Calculated properties

[DFT-r2SCAN] CsH2PO4 (space group P21/m), -1.5% uniaxial strain along [001]: energy difference ΔE with respect to the unstrained lattice = 0.342 meV per atom, longitudinal stress in uniaxial tension (+) or compression (−) = -0.506 GPa
[rigid-ion Morse (force field)] Ba2ZrTiO6 (space group P4mm, #99), under biaxial strain of +2% in the (001) plane, other dimensions fixed (remark: doubtful): energy difference ΔE with respect to the unstrained lattice = 12.95 meV per atom, average in-plane normal stress (+ tensile, − compressive) = 7.119 GPa